DFT results

Task: estimate the r2SCAN+rVV10 result for SnCdSe2 (No. 59) (remark: doubtful).
Answer: extinction coefficient κ (λ = 589 nm) 2.052

Task: estimate the HSE06 result for CsRbHgTe (F-43m) (remark: doubtful: two programs disagree under PBEsol).
Answer: extinction coefficient κ (λ = 589 nm) 0.000

Q: What does r2SCAN+rVV10 give for SnHgSe2 (No. 59) (remark: doubtful)?
A: The extinction coefficient κ (λ = 589 nm) is 1.704.

Q: What does r2SCAN give for MgPb2S2Se (No. 139) (remark: doubtful: two programs disagree under PBEsol)?
A: The extinction coefficient κ (λ = 589 nm) is 0.267.